First-principles data

- hcp Ag (P63/mmc), (0001) surface, 11.8 Å film: EAM (force field) surface energy σ 0.85 J m-2 [experiment: Ag (Fm-3m): mean surface energy = 1.14 J/m²]
- monoclinic Na3HF2(100) slab (C2/m), 5.0 Å thin film: PBE surface energy σ 0.53 J m-2
- TiPdSi2 (P21/m), (010) surface, 5.3 Å film: PW91 (remark: doubtful: it includes the strain energy of another functional's geometry) surface energy σ 1.39 J m-2
- cubic RuGe(110) slab (Pm-3m), 12.7 Å thin film: optB88-vdW (remark: doubtful: it includes the strain energy of another functional's geometry) surface energy σ 1.24 J m-2
- w-boron nitride(10-10) slab (P63mc), 11.1 Å thin film: PET-OMat-S (machine-learned potential) surface energy σ 2.06 J m-2
- CsCl-type FeCo(110) slab, 11.9 Å thin film: PET-OMat-S (machine-learned potential) surface energy σ 2.31 J m-2
- Hf2ZrC3 (P-3m1), (10-10) surface, 5.7 Å film: MACE-MPA-0 (machine-learned potential) surface energy σ 3.56 J m-2
- tetragonal barium iron arsenide(100) slab (I4/mmm), 5.9 Å thin film: PBEsol surface energy σ 1.33 J m-2